[rev-vdW-DF2//r2SCAN+rVV10] a-SiO2 (4.1 OH/nm²), reaction O-H* + Mo(NMe2)4 → O-Mo(NMe2)3* + HNMe2 (Mo(NMe2)4 = tetrakis(dimethylamido)molybdenum) at a full inhibitor layer of acetic acid (bound by AcOH + OH* → C2H3O2* + H2O; 3.4 per nm²), less one molecule per cell,, 1.45 nm² supercell (remark: not checked against measurements; from a constrained structure, not a true saddle; one patch of a glass that a learned potential made; the slab has a lower form): transition-state energy relative to the separated reactants = -0.47 eV, activation barrier from the adsorbed state = 0.14 eV
[rev-vdW-DF2//r2SCAN+rVV10] bare W(110), reaction HfCl4 → HfCl3* + Cl* at a full inhibitor layer of trimethoxy(propyl)silane (bound by Si(nPr)(OMe)3 → SiC5H13O2* + CH2O* + ½ H2; 2.0 per nm²), less one molecule per cell,, 1.48 nm² cell (remark: not checked against measurements; the reference layer relaxed to a lower form): transition-state energy relative to the separated reactants = -2.60 eV, ΔETS, inhibited minus uninhibited surface, each at its best site = 0.02 eV, E(adsorbed products) − E(separated reactants) = -2.67 eV
[rev-vdW-DF2//r2SCAN+rVV10] a-Al2O3 (7.2 OH/nm²), reaction [C2H5O]* + MoF6 → F* + [C2H5O]MoF5 at a full inhibitor layer of ethanol (bound by EtOH + OH* → C2H5O* + H2O; 5.4 per nm²), 1.11 nm² supercell (remark: not checked against measurements; a higher saddle may lie on the way; from a constrained structure, not a true saddle; one patch of a glass that a learned potential made; the slab has a lower form): transition-state energy relative to the separated reactants = -0.18 eV, activation barrier from the adsorbed state = 0.14 eV
[r2SCAN+rVV10] carbon-bridged OSG (SiCOH) with bridging CH2:O = 1:3 (model Si32C16O48H32), reaction Si-O + HBr → Si-Br + H-O of one molecule with one Si-O bond, one representative site, d(Si–O) = 1.62 Å, ∠Si–O–Si = 136°, attacked Si bound to 4 O, leaving O to 2 Si (remark: barely checked against measurements; the glass is a bond-switching model; probably about 0.2 eV too low, to judge by coupled cluster on molecules; the attacked bond doesn't fully break): barrier height ΔE‡ relative to the infinitely separated molecule and glass = 1.40 eV, energy barrier relative to the most stable pre-reaction complex at the bond = 1.07 eV
[optB88-vdW//r2SCAN+rVV10] a-HfO2 (6.7 OH/nm²), reaction Hf(NMe2)4 → HfC8H24N4(H)* (in which the surface's O-H bond parts, with what it took from the surface in brackets; Hf(NMe2)4 = tetrakis(dimethylamido)hafnium) at a full inhibitor layer of butylamine (bound by BuNH2 + OH* → C4H10N* + H2O; 4.2 per nm²), 1.19 nm² supercell (remark: not checked against measurements; an unconfirmed saddle; one patch of a glass that a learned potential made): transition-state energy relative to the separated reactants = -0.05 eV, activation barrier from the adsorbed state = 0.98 eV, ΔETS, inhibited minus uninhibited surface, each at its best site = 2.23 eV
[r2SCAN on r2SCAN+rVV10 geometries] hydrogenated a-SiCN containing 39 atom % H (Si36N22C28H54 supercell), reaction Si-N + CH3OH → Si-OCH3 + H-N of one molecule with one Si-N bond, one site chosen for a low TS, d(Si–N) = 1.77 Å, neighbors: 2 N + 2 C (attacked Si), 1 H + 2 Si (leaving N), angles to the bond at N = 116°, 118° (remark: barely checked against measurements; the glass is a bond-switching model; probably about 0.2 eV too low, to judge by coupled cluster on molecules; the attacked bond doesn't fully break): barrier height ΔE‡ relative to the infinitely separated molecule and glass = 0.68 eV, energy barrier relative to the most stable pre-reaction complex at the bond = 0.94 eV
[r2SCAN+rVV10] Si28B24N54C8H10 model of amorphous SiBCN with 8 at.% hydrogen, reaction Si-C + NH3 → Si-NH2 + H-C of one molecule with one Si-C bond, minimum encountered when sampling such bonds (remark: barely checked against measurements; the glass is a bond-switching model; this glass's gap and easiest reactions may be those of defects; probably about 0.2 eV too low, to judge by coupled cluster on molecules; the attacked bond doesn't fully break): barrier height ΔE‡ relative to the infinitely separated molecule and glass = -0.46 eV
[optB88-vdW//r2SCAN+rVV10] clean Ru(0001) surface, reaction Ru(cymene)(chd) → C16H21Ru* + H* (by C-H scission; Ru(cymene)(chd) = (1,3-cyclohexadiene)(p-cymene)ruthenium) at a full inhibitor layer of butanethiol (bound by BuSH → C4H9S* + ½ H2; 5.7 per nm²), 1.57 nm² supercell (remark: not checked against measurements; from a constrained structure, not a true saddle): transition-state energy relative to the separated reactants = 6.25 eV, activation barrier from the adsorbed state = 7.14 eV, ΔETS, inhibited minus uninhibited surface, each at its best site = 7.99 eV